Simulation summary

Calculations on the (0001) surface of Zr5CuBi3 in P63/mcm (ending in Zr3Bi3 over Zr2Cu) with DFT (r2SCAN) yield a work function φ of 3.73 eV.
Calculations on the (100) facet of cubic Laves phase HoIr$_{2}$ (Ho-terminated, with 2 Ir beneath) with DFT (r2SCAN) yield a work function φ of 3.30 eV.
Calculations on the (102) surface of CaPtP in Pmc21 (ending in Pt over CaPt) with DFT (r2SCAN) yield a work function φ of 3.74 eV.
Calculations on the (110) surface of C15 LuFe2 in Fd-3m (ending in half a plane of Fe over LuFe) with DFT (r2SCAN) yield a work function φ of 3.68 eV.